1. CSiO<sub>4</sub> in I-4, tetragonal: SCAN (remark: doubtful: it includes the strain energy of another functional's geometry) heat of formation -2.03 eV atom⁻¹
2. CdZrO3 in Pm-3m: MACE-MPA-0 (machine-learned potential) heat of formation -2.24 eV atom⁻¹
3. AlB2-type ScB<sub>2</sub>: MACE-MPA-0 (machine-learned potential) heat of formation -0.86 eV atom⁻¹ [measured: formation enthalpy -63.3 kcal/mol (298 K)]
4. HfRu<sub>2</sub>MoO<sub>8</sub> in P2/m, monoclinic: PBEsol heat of formation -1.89 eV atom⁻¹
5. Sn7ZnSe8 in Cm: rev-vdW-DF2 heat of formation -0.43 eV atom⁻¹
6. ordered In<sub>0.5</sub>Al<sub>0.5</sub>As<sub>0.75</sub>P<sub>0.25</sub> in Pm, monoclinic: r²SCAN heat of formation -0.51 eV atom⁻¹
7. YScN<sub>2</sub> in P4/mmm, tetragonal: r²SCAN heat of formation -2.04 eV atom⁻¹
8. Al4PAs3 in Pmm2: r²SCAN heat of formation -0.66 eV atom⁻¹
9. Pb<sub>2</sub>SnHfO<sub>6</sub> in P4/mmm, tetragonal: SevenNet-0 (machine-learned potential) heat of formation -2.00 eV atom⁻¹
10. Mo3ReS8 in P-6m2: PBE (remark: doubtful: it includes the strain energy of another functional's geometry) heat of formation -0.72 eV atom⁻¹
11. ordered PbHf<sub>0.5</sub>Ti<sub>0.5</sub>O<sub>3</sub> in R3m, rhombohedral: LAK heat of formation -2.81 eV atom⁻¹
12. W3Mn in R-3m: PBEsol heat of formation 0.11 eV atom⁻¹
13. Ta<sub>5</sub>C<sub>3</sub> in P6<sub>3</sub>/mcm, hexagonal: PBE (remark: doubtful: it includes the strain energy of another functional's geometry) heat of formation 0.11 eV atom⁻¹
14. Cs<sub>2</sub>CdS<sub>2</sub>O<sub>6</sub> in R-3m, rhombohedral: PBE+D3(BJ) (remark: doubtful: it includes the strain energy of another functional's geometry) heat of formation -1.54 eV atom⁻¹
15. spinel-type Li<sub>2</sub>MoO<sub>4</sub>: r²SCAN (remark: doubtful: it includes the strain energy of another functional's geometry) heat of formation -2.31 eV atom⁻¹ [measured: Li2MoO4 (hexagonal, R-3): formation enthalpy -1521 kJ/mol]
16. InAlO3 in R32: PBE (remark: doubtful: it includes the strain energy of another functional's geometry) heat of formation -2.17 eV atom⁻¹
17. BaZn<sub>2</sub>CTe in P3m1, trigonal: MS2 (remark: doubtful: it includes the strain energy of another functional's geometry) heat of formation 0.00 eV atom⁻¹
18. HgZn2Se3 in Immm: LDA heat of formation -0.31 eV atom⁻¹
19. HfSnO4 in P-421m: PBE heat of formation -2.57 eV atom⁻¹
20. dolomite-type MgB<sub>2</sub>SnO<sub>6</sub>: r²SCAN (remark: doubtful: it includes the strain energy of another functional's geometry) heat of formation -2.57 eV atom⁻¹
21. SnO<sub>2</sub> in I-4, tetragonal: RPBE (remark: doubtful: it includes the strain energy of another functional's geometry) heat of formation -1.16 eV atom⁻¹ [measured: SnO2 (tetragonal, P42/mnm): formation enthalpy -580.7 kJ/mol (298 K)]
22. CsCl-type RbBr in Pm-3m, cubic: PET-MAD-S 1.6 (machine-learned potential) heat of formation -2.08 eV atom⁻¹ [measured: RbBr (cubic, Fm-3m): formation enthalpy -394.6 kJ/mol (298 K)]
23. LaCo<sub>2</sub>As<sub>2</sub> in I4/mmm, tetragonal: SevenNet-l3i5 (machine-learned potential) heat of formation -0.78 eV atom⁻¹
24. KLaHf<sub>2</sub>Se<sub>6</sub> in P4/mmm, tetragonal: r²SCAN heat of formation -1.58 eV atom⁻¹
25. ScCrGe<sub>2</sub> in Cmcm, orthorhombic: PET-OMat-S (machine-learned potential) heat of formation -0.16 eV atom⁻¹
26. cubic Laves phase Mg<sub>2</sub>La: PBEsol heat of formation -0.11 eV atom⁻¹
27. NbC in P6<sub>3</sub>mc, hexagonal: WC (remark: doubtful: it includes the strain energy of another functional's geometry) heat of formation -0.09 eV atom⁻¹ [measured: NbC (cubic, Fm-3m): formation enthalpy -138.1 kJ/mol, or -0.7157 eV/atom (298 K)]
28. MoNiSi in F-43m, cubic: PET-OMat-S (machine-learned potential) heat of formation 0.03 eV atom⁻¹
29. Sn<sub>2</sub>PtS<sub>5</sub>Se in Cm, monoclinic: r2SCAN+rVV10 (remark: doubtful: it includes the strain energy of another functional's geometry) heat of formation -0.57 eV atom⁻¹
30. Pb<sub>3</sub>ZrTi<sub>2</sub>O<sub>9</sub> in P4/mmm, tetragonal: PBEsol (remark: doubtful: it includes the strain energy of another functional's geometry) heat of formation -2.37 eV atom⁻¹
31. SiSn in P63mc: r²SCAN heat of formation 0.16 eV atom⁻¹
32. YAlN<sub>2</sub> in I4<sub>1</sub>/amd, tetragonal: PBEsol heat of formation -1.37 eV atom⁻¹